DFT results

Formula; Symmetry; Case; Method; Remark; Calculated band gap Eg [eV]
C₅H₈Te₃; C2/c; under 6 GPa; GW (G0W0 from r2SCAN); -; 0.90
downeyite (SeO₂); -; uniaxial strain ∥ [100]: -1.2%; vdW-DF3-opt1; -; 3.47
Na₂Bi₂O₂SSe; Cmm2; P4mm ordered phase; M06-SX; -; 1.95
ordered CdS₀.₂₅Se₀.₇₅; C2/m; -; r²SCAN; doubtful: the gap is so narrow that the bands may be crossed or inverted; 0.04